ordered W0.5Mo0.5S2 [P-6m2], under biaxial strain of -2.4% in the (0001) plane by MACE-MPA-0+D3(BJ) (machine-learned potential) → energy relative to the unstrained cell 24.12 meV/atom, mean in-plane stress, positive in tension -9.582 GPa
Mo6CaS8 [R-3], -1.6% uniaxial strain along [0001] by GFN1-xTB (tight binding) → volume 17.6 Å³/atom
Ge1 Sb4 Se8 Sn1, nanosheet by PBEsol (remark: doubtful) → work function 5.61 eV
F5 Hg5 Li1 O3 [R3m] by PBEsol → density 8.582 g/cm³, mean distance to the nearest neighbour 2.161 Å, lattice constant a 6.830 Å, lattice constant c 16.56 Å, mean distance from the Hg site to its first shell of neighbours 2.357 Å
PbSiAs2 [R3m] by rev-vdW-DF2 → formation energy 0.13 eV/atom
S2 Se6 V1 W3 [Pm] by PBE (remark: doubtful) → density of states within about 0.4 eV of the Fermi level 0.266 states/eV per atom
Mo1 S2 Te2 W1, nanosheet by HSE06 (remark: doubtful) → ionization potential 4.71 eV
ZrN [P63/mmc] by rSCAN → density of states within about 0.2 eV of the Fermi level 0.260 states/eV per atom
ordered Hf0.75Ti0.25N [Pm-3m] by r2SCAN → density of states within about 0.2 eV of the Fermi level 0.376 states/eV per atom
wurtzite AlSb [P6_3mc], under biaxial strain of +1% in the (11-20) plane by PBEsol → lattice constant a 4.374 Å, lattice constant c 7.232 Å, density 4.156 g/cm³, mean distance to the nearest neighbour 2.675 Å, shortest distance from Sb to its first shell of neighbours 2.675 Å, longest distance from Sb to its first shell of neighbours 2.697 Å [observed: unstrained AlSb (F-43m): density 4.3 g/cm³]
Al1 B1 In1 N3 [P3m1] by MACE-MPA-0 (machine-learned potential) (remark: without LO-TO splitting) → highest zone-center phonon 1074 cm-1
S1 Se1 Zr1, nanosheet by r2SCAN → hole mass (harmonic mean over directions) 0.237 m_e
Al1 B3 N4 [Imm2] by rev-vdW-DF2 (remark: doubtful: it includes the strain energy of another functional's geometry) → formation energy -0.92 eV/atom
HfZrSSe3 [P3m1], -0.75% biaxial strain in the (0001) plane by PBE+D3(BJ) (remark: doubtful: the gap is so narrow that the bands may be crossed or inverted) → calculated band gap 0.11 eV
ordered Ta0.5Nb0.5Ru [P4/mmm] by PET-OMat-S (machine-learned potential) → elastic constant C44 68.57 GPa, Poisson's ratio (Hill average) 0.350, longitudinal speed of sound in a polycrystal 5.159 km/s, transverse speed of sound in a polycrystal 2.477 km/s, elastic Debye temperature 327.9 K
marcasite-type OsP2 [Pnnm], -0.8% uniaxial strain along [010] by CHGNet 0.3.0+D3(BJ) (machine-learned potential) → energy relative to the unstrained cell 0.314 meV/atom, uniaxial stress, positive in tension -0.928 GPa